DFT results

r²SCAN predicts that Mg2Hg2SSe3 (P3m1) (-2% biaxial strain in the (10-10) plane) has a calculated minimum direct band gap of 0.442 eV.
GGA-PBEsol gives CNb₂ (P-3m1, #164) (under biaxial strain of +0.8% in the (10-10) plane) (remark: without LO-TO splitting) an ω_max(Γ) of 648 cm^-1.
r²SCAN gives GaPRu₂ (P4/mmm, #123) (at the lattice parameters of Ru₂AlP) a density of states within about 0.2 eV of the Fermi energy of 0.183 states/eV per atom, a mean carrier speed at the Fermi energy of 8.312 10⁵ m/s, an isotropically averaged Drude plasma energy of 6.357 eV, an in-plane Drude plasma frequency of 6.820 eV, a c-axis Drude plasma frequency of 5.311 eV and a direction-averaged ρλ of 12.54 10⁻¹⁶ Ω m².
mBEEF gives B₆Hf₂Sc (P6/mmm, #191) a density of states within about 0.2 eV of the Fermi energy of 0.149 states/eV per atom.
PET-MAD-S 1.6 (machine-learned potential) predicts that Ti2MoPd (P4/mmm) has a bulk modulus B of 157 GPa.
PBEsol+DMFT predicts that CrB-type BV (Cmcm, #63) has a maximum long-time d-shell magnetic moment in the paramagnetic phase of 0.050 Bohr magnetons, a maximum equal-time d-shell moment of 1.760 Bohr magnetons and a m*/m_band of 1.173.
HSE predicts that V2Co3Al (P4/mmm) has a second-order elastic constant C13 of 103.7 GPa, a second-order elastic constant C33 of 253.6 GPa, a second-order elastic constant C44 of 77.70 GPa, a largest single-site spin moment (m_max) of 1.862 Bohr magnetons, a Poisson's ratio from the Hill-averaged bulk and shear moduli of 0.265 and a longitudinal sound velocity vl (polycrystalline) of 6.369 km/s.
r²SCAN predicts that HfPtRuSb₂Ti (Cc, #9) (under uniaxial strain of +2.4% in the [010] direction, other dimensions fixed) has a lowest ω_opt(Γ) (< 0 if imaginary) of 89.84 cm^-1.
r2SCAN-L predicts that MnRhPtZn (F-43m) has an enthalpy of formation of -0.48 eV atom⁻¹.
HSE gives Au₂KPSe₄ (I222, #23) (remark: without LO-TO splitting) an ω_max(Γ) of 439 cm^-1.
AM05 predicts that Au₂Se₂SiTe₂Zn (C2, #5) (remark: doubtful) has a hole effective mass (harmonic mean over directions) of 0.930 m0.
EAM (force field) gives AgAu₃Ni₂ (P4/mmm, #123) a V/N of 15.0 Å^3/atom.